Formula	Space group	System	Method	Relative change in volume ΔV/V_0 [%]
rhombohedral LiH3N3C3Se3Cl	R3m	at 8 GPa	HSE06+D3	-21.64
hexagonal BaMoSe3	P63/mmc	at 1 GPa	r2SCAN meta-GGA	-2.045
trigonal Ca3Sc3Sn2TaO14	P321	at 3 GPa	HSE06 hybrid DFT	-2.666
C12H6Se6	C2/c	at 6 GPa	r2SCAN+D3(BJ)	-21.87
trigonal Cs6OSe2	P-3m1	at 0.5 GPa	HSE06 hybrid DFT	-3.024
rhombohedral Mg4Zn3O7	R-3m	at 8 GPa	r2SCAN meta-GGA	-4.009
Co9ZnGa2	P4/mmm	at 8 GPa	DFT (PBEsol)	-3.469
Ba4CuAgAu2O8	I4/mmm	at 5 GPa	r2SCAN meta-GGA	-5.718
tetragonal Cd5OTe4	I-4m2	at 0.5 GPa	r2SCAN meta-GGA	-1.021
kesterite-type Cu2ZnGeTe4	-	at 4.5 GPa	r2SCAN meta-GGA	-6.779
tetragonal urea (CH4N2O)	-	at 2 GPa	HSE06+D3	-8.348
WGeO4	P4/mmm	at 12 GPa	r2SCAN meta-GGA	-4.441
4H-SnS2	P63mc	at 8 GPa	r2SCAN+D3(BJ)	-13.96
PbHg2Te3	P-3m1	at 1 GPa	r2SCAN meta-GGA	-1.958
Pb4Sn2Se5Te	P3m1	at 8 GPa	DFT (PBEsol)	-11.21
rhombohedral Ga6AlP6As	R3m	at 1 GPa	HSE06 hybrid DFT	-0.866